## CdIn2SiAs4 (I-42m)
DFT-r2SCAN results
temperature coefficient of the band gap at 300 K: -0.31 meV/K
band gap ZPR: -55 meV
band gap renormalization at 300 K: -117 meV
Eg(300 K) − Eg(0 K): -62 meV
average electronic dielectric constant: 11.90

## strontium aluminum tungsten oxide (Sr3Al2WO9) (P-3m1), hole carriers
r²SCAN+SOC results
thermopower at 600 K for a doping level of 1e+18 cm⁻³: 760 uV/K
thermopower at 600 K for a doping level of 1e+19 cm⁻³: 562 uV/K
thermopower at 600 K for a doping level of 1e+20 cm⁻³: 369 uV/K
thermopower at 600 K for a doping level of 1e+21 cm⁻³: 203 uV/K

## potassium scandium oxide (KScO2) (R-3m)
DFT-r2SCAN results
ω_max: 615 cm^-1
frequency of the highest longitudinal optical (LO) mode at the Γ point: 615 cm^-1
average phonon frequency ⟨ω⟩: 305 cm^-1
Debye temperature θD from the average phonon frequency: 585 K
maximum phonon gap width Δω_max: 0 cm^-1
zero-point energy: 56.7 meV/atom

## Ca5Ge3H (I4/mcm)
DFT-r2SCAN results
vibrational free energy at 50 K: 41 meV/atom
vibrational free energy at 100 K: 37 meV/atom
vibrational free energy at 200 K: 18 meV/atom
vibrational free energy at 298 K: -11 meV/atom
vibrational free energy at 600 K: -140 meV/atom
vibrational free energy at 1000 K: -369 meV/atom

## bismuth rhodium selenide (BiRhSe) (P213)
DFT-r2SCAN results
remark: without LO-TO splitting
ω_max(Γ): 220 cm^-1

## ScSbSe3 (P21/m), at 300 K
r²SCAN+rVV10 results
lattice thermal conductivity along the a axis: 4.5 W/mK
κ_lat (b axis): 6.3 W/mK
lattice part of the thermal conductivity along c: 1.1 W/mK

## Cu2O (Imma), holes
r²SCAN+SOC results
remark: The undoped crystal's own electrons and holes change the coefficient by 10 μV/K or more up to 10²⁰ per cm³ at 300 K, up to 10²¹ at 600 K and up to 10²¹ at 900 K, and the second set's often at heavier doping and lower temperature too. Those values, of which some even have their sign reversed, hang on the overlap, and on giving electrons and holes the same relaxation time. r2SCAN can close a real gap. HSE06 gives these bands a gap of 0.80 eV
thermopower at 600 K for a doping level of 1e+18 cm⁻³: -63 uV/K
thermopower at 600 K for a doping level of 1e+19 cm⁻³: -57 uV/K
thermopower at 600 K for a doping level of 1e+20 cm⁻³: 41 uV/K
thermopower at 600 K for a doping level of 1e+21 cm⁻³: 195 uV/K

## CrVO4-type indium(III) phosphate
DFT-r2SCAN results
remark: without LO-TO splitting
ω_max(Γ): 1167 cm^-1